First-principles data

gas-phase reaction SiCl3(NHiPr) → SiHCl3 + HN=CMe2 by PBE0-D3(BJ) (remark: not checked against measurements) => enthalpy of reaction at 298 K 162.4 kJ mol⁻¹, entropy change of the reaction at 298 K and 1 bar 169 J/(mol K)
gaseous Co(chd), name: (1,3-cyclohexadiene)cobalt by ωB97M-V//ωB97X-D3(BJ) (remark: not checked against measurements; a ground state's spin is unsure) => adiabatic EA 0.49 eV
3R-MoS2 (space group R3m), Al on Mo's site by DD-RSH-CAM (remark: the carriers may be the host's own; this method missed its lab check on levels) => zero-phonon energy for electron capture at a centre of charge 0 1.11 eV, reorganisation energy λ for electron capture by a centre of charge 0 0.07 eV, luminescence band maximum for radiative capture of an electron by the defect with charge 0 1.04 eV, photoluminescence linewidth at 300 K for recombination of a conduction-band electron with the defect in charge state 0 0.14 eV
the 180° domain wall on (31-40) in wurtzite BN, an IDB* with a kink every 3½ cells, whose step moves those kinks, at +2% biaxial strain across the polar axis by GGA-PBEsol (remark: not checked against measurements) => domain wall formation energy per unit area 827.2 mJ/m², polarization difference across the domain wall 413.5 μC/cm2
gaseous WF(OH)⁻, quartet, anion of: fluoro(hydroxo)tungsten by ωB97X-D3(BJ) => vibrational zero-point energy 0.359 eV
hexafluorobutadiene adsorbed on Ru(0001), with a quarter layer of O in hcp hollows (2×2), molecular adsorption, coverage 0.99 nm⁻² by vdW-DF2 (remark: at best metastable, as a reacted form is lower in r2SCAN+rVV10; a bond of the surface opens) => shortest adsorbate–surface C–O distance 1.36 Å
gaseous IrCp(PMe3), name: (cyclopentadienyl)(trimethylphosphine)iridium by binary-encounter-Bethe (BEB) theory on Hartree-Fock orbitals with an ωB97M-V threshold (remark: not checked against measurements; Hartree-Fock's electronic state may differ from DFT's) => total electron-impact ionization cross section at 50 eV 28.9 Å², total electron-impact ionization cross section at 70 eV 30.2 Å², total electron-impact ionization cross section at 100 eV 29.1 Å², total electron-impact ionization cross section at 200 eV 22.9 Å², total electron-impact ionization cross section at 500 eV 13.3 Å², total electron-impact ionization cross section at 1000 eV 8.05 Å²
gas-phase reaction e + InH2Br → InH2 + Br⁺ + 2e by B2GP-PLYP-D3(BJ)//ωB97X-D3(BJ) (remark: not checked against measurements) => thermodynamic threshold energy at 0 K 15.36 eV
IrAl (space group Pm-3m), N bound to the Ir vacancy, N with 4 Al and 1 Ir neighbors by r2SCAN+rVV10 on rescaled r2SCAN geometries (remark: not checked against measurements; the real crystal is probably full of vacancies, unlike this ideal one) => E_b of interstitial N to the vacancy (no ZPE, E_b > 0 for attraction) 2.54 eV, vacancy trap binding energy for the nitrogen interstitial (attraction positive, r2SCAN ZPVE included) 2.53 eV
reaction Ru(acac)3* → Ru(CH3C(O)CC(CH3)O)(acac)2* + H* on Al-terminated RuAl(100), acac: acetylacetonate by rev-vdW-DF2 (remark: a much lower path may exist) => C–H distance in the transition state, breaking bond 1.47 Å, transition-state imaginary-mode wavenumber with immobile slab atoms, sign dropped 1140 cm⁻¹, q_ads(TS), net Bader charge -4.50 e, ΔE_ZPE‡ for the forward reaction -0.24 eV
bare amorphous InGaZnO4 substrate, O atom (in C5HF6O2; bonded to C, and to In of the surface) of reacted hexafluoroacetylacetone (enol) (split into C5HF6O2 (on In and Zn) and H (on O)), surface concentration Γ = 0.86 nm⁻² by PBEsol ΔSCF on r2SCAN+rVV10 geometries (remark: not checked against measurements; one small patch, and a learned potential made the glass; other products may be lower) => core-level O 1s binding-energy shift (relative to O bonded to C in gaseous Hhfac) -0.85 eV
an isolated pair of neutral Tc and In atoms, lowest electronic state found, classical scattering by the repulsive part of the potential, by centre-of-mass energy by scalar-relativistic CCSD(T) (remark: not checked against measurements) => transport cross section at 100 eV 5.23 Å², transport cross section at 300 eV 3.30 Å², transport cross section at 1000 eV 1.86 Å², transport cross section at 3000 eV 1.02 Å²
NiSi2 (space group Fm-3m), unsupported 1.55-nm-thick nanosheet with (111) faces, made, 15-atomic-layer slab, Si-terminated on both sides, unrelaxed spacing of 0.78 Å to the subsurface Ni layer by RPBE on rescaled r2SCAN geometries => g(E_F), electronic density of states per atom at the Fermi level 0.314 states/(eV atom)
fluorinated α-Al2O3(0001), θ(F) = 15.3 nm⁻², ligand transfer F* + AlCl(CH3)2 → Cl* + AlF(CH3)2, which hands Cl to a top Al atom (originally bonded to 3 O and 3 F), lateral cell area of 1.37 nm² by rev-vdW-DF2//r2SCAN+rVV10 (remark: r2SCAN+rVV10 missed its lab check on barriers; a surface atom is also pulled from its site) => activation energy from the adsorbed state 1.32 eV, relative energy of the transition state, with the separated reactants as zero 0.98 eV, activation energy of the reverse reaction, measured from the adsorbed products 0.36 eV
reaction Rh(chd)* + O* → Rh(cyclo[CH2CHCHCHCHCH])* + OH* on Rh(211), chd: 1,3-cyclohexadiene by RPBE//rev-vdW-DF2 (remark: this method puts whole depositions too far uphill) => reaction energy relative to isolated adsorbed species, without coadsorbate interactions -0.45 eV
amorphous SiN:H containing 20 at.% hydrogen (modeled as Si44N62H26), one H2 molecule, diffusion bottleneck in a single cell, Si10N10 ring, centred 1.52 Å from the closest atom of the pristine glass, closest contact H···H at 1.73 Å by transition-state theory on r2SCAN+rVV10 (remark: not checked against measurements; the glass is a bond-switching model; uncertain by an order of magnitude or more; a real film may be far more permeable) => log₁₀ gas permeability in mol·m/(m²·s·Pa), that cell, dilute limit, 25 °C -25.4, log₁₀ gas permeability in mol·m/(m²·s·Pa), that cell, dilute limit, 200 °C -21.0, log₁₀ gas permeability in mol·m/(m²·s·Pa), that cell, dilute limit, 400 °C -18.7